Calculated properties

1. Bi2Ca2O5 in P-1, #2, Ag_i: the study of a defect (r2SCAN, against HSE06's band edges) defect formation energy at mid-gap under the most favorable growth conditions 1.94 eV, ΔEf of the interstitial (EF at mid-gap, μ of the pure element) 1.94 eV
2. AlIr2O6 in P321, (10-10) surface: r²SCAN (remark: on (10−10), next to Ir and O) energy barrier for H2 dissociation from the molecularly adsorbed state (r²SCAN) 0.30 eV, H2 dissociated-state energy with the fragments next to each other (r2SCAN meta-GGA) -1.32 eV, H2 dissociation TS energy (r2SCAN) -0.27 eV
3. TiPb3O5 in P4mm, #99: r²SCAN G-modulus 28 GPa, elastic modulus (E) 70 GPa
4. CuHf3O(010) surface in Cmcm, #63: r2SCAN+rVV10 surface formation energy 1.89 J/m^2
5. In3AgAs2Se2 in P-4m2, #115: r²SCAN calculated density 5.57 g cm⁻³, decomposition energy ΔEd (compound minus competing phases) 7 meV/atom, cohesive energy 3.06 eV per atom
6. AuCu6Ge(30-31) surface in P-6m2, #187: r²SCAN surface formation energy 1.29 J/m^2
7. BiPt2Y5 in I4/mcm, #140: r²SCAN bulk modulus B0 68 GPa
8. AcNiSn in P21/c: r²SCAN mean energy for a set of vacant lattice sites 1.35 eV
9. Mo3Y2Si4 in Pnma, #62: r²SCAN G-modulus 107 GPa, elastic modulus (E) 262 GPa
10. Cd2Ge2SbP3 in C2, (001) surface: r2SCAN+rVV10 valence band maximum below the vacuum level 4.68 eV
11. IrCr7Nd8O24(11-1) surface in P-1, #2: r2SCAN+U (remark: may be polar) surface formation energy 1.75 J/m^2
12. AlZn2CuSe4 in I-42m, #121, P_i: the study of a defect (r2SCAN, against HSE06's band edges) defect formation energy at mid-gap under the most favorable growth conditions 3.22 eV, ΔEf of the interstitial (EF at mid-gap, μ of the pure element) 3.11 eV